1. Cr2SbTe [P-6m2], (11-20) surface, 6.0 Å film: r2SCAN meta-GGA electronic density of states near the Fermi level (within about 0.2 eV) 0.399 states/eV per atom, spin polarisation in the vicinity of the Fermi level 91.05 %, largest atomic spin magnetic moment 3.762 μ_B